First-principles data

RPBE ΔSCF on r²SCAN+rVV10 geometries gives a surface Ir atom (bonded to 9 Ir, and to N of the adsorbate; 1.2 Å below the adsorbate-free surface's top heavy atom) beside reacted SiH2(NMe2)2 (split into C4H12N2Si (on Ir and O), H (on O) and H (on Ir)) on Ir(111), with a quarter layer of O in fcc hollows (2×2) (coverage 0.98 per nm²) (remark: its lab check passed, but had no case like this; other products may be lower) an Ir 4f7/2 core-level binding energy relative to E_F (calibrated against one experimental peak) of 60.74 eV and an Ir 4f7/2 binding energy shift relative to the substrate peak of -0.07 eV.